* cubic Zr3Ba (Fm-3m, No. 225): PBE+SOC (remark: doubtful) density of states within about 0.2 eV of the Fermi level 1.656 states/eV per atom, mean Fermi velocity 1.981 10⁵ m/s
* monoclinic SnCdCu2O4 (C2/m, No. 12), +2% biaxial strain in the (001) plane: GGA-PBEsol volume 14.2 Å³/atom